crystal  space group  system  theory  remark  result
MgPbO2I2  Pmm2  -  LDA  -  density of states within about 0.2 eV of the Fermi level 0.474 states/eV per atom
tetragonal Ag5Ti3  P4/mmm  on the lattice of Ti3Pd5  PBE  -  density of states within about 0.2 eV of the Fermi level 0.732 states/eV per atom; spin polarisation near the Fermi level -3.08 %; largest spin moment on one atom 0.384 μB
cubic WSi2  Fm-3m  -  LAK  -  density of states within about 0.2 eV of the Fermi level 0.688 states/eV per atom
hexagonal ordered CrP0.5As0.5  P-6m2  -  PBE  -  density of states within about 0.2 eV of the Fermi level 0.650 states/eV per atom; mean Fermi velocity 3.265 10⁵ m/s; spin polarisation near the Fermi level 24.40 %; largest spin moment on one atom 2.252 μB
monoclinic Ni3PdSi4  Pm  +2% uniaxial strain along [001]  PBE  doubtful: the k-mesh, or the interpolation on it, may be too coarse  density of states within about 0.2 eV of the Fermi level 0.311 states/eV per atom
monoclinic ordered Nb0.25Ta0.75P  Pm  -  PBEsol  -  density of states within about 0.2 eV of the Fermi level 0.332 states/eV per atom
SnP  I4mm  -3% biaxial strain in the (001) plane, other dimensions held  PBEsol+D3(BJ)  -  density of states within about 0.2 eV of the Fermi level 0.230 states/eV per atom; mean Fermi velocity 14.18 10⁵ m/s
PdPt3SiGe3  Pm  -  PBE  -  density of states within about 0.2 eV of the Fermi level 0.244 states/eV per atom